Q: What does LDA on r²SCAN+rVV10 geometries give for an unsupported 6-cation-layer HfO2 (001) slab cleaved from the tetragonal P42/nmc phase (Miller indices based on a 3.6 × 3.6 × 5.2 Å unit cell, replacement of 3 O with 2 N, 1 such per 25 Å² cell on each surface) (remark: not checked against measurements; the film left that phase as it relaxed, and what it became depends on the search)?
A: The excess energy per surface area (mean of both faces, relative to the crystal and free NH3 and H2O at 0 K) is 4.907 J/m², the energy relative to the bulk monoclinic (P21/c) phase and free NH3 and H2O at 0 K is 1412.2 meV per cation, the energy change from the bare film (per 3 O replaced by 2 N, taking up NH3 and giving off H2O, negative if favorable) is 5.012 eV and the magnitude of the difference between its faces' vacuum levels is 0.00 eV.

Q: What does r²SCAN+rVV10 give for a free-standing Hf0.5Zr0.5O2 slab (parent phase: non-polar orthorhombic Pbcn, orientation: (100), cation layers: 5) (pristine surface, alternating planes of hafnium and zirconium, indexed using lattice parameters 4.9, 5.7 and 5.2 Å) (remark: not checked against measurements)?
A: The mean cation Bader charge in cation layer 1 (counted from the surface, mean of both faces) is 2.56 e, the mean cation Bader charge in cation layer 2 (counted from the surface, mean of both faces) is 2.68 e and the mean cation Bader charge in cation layer 3 (counted from the surface, mean of both faces) is 2.68 e.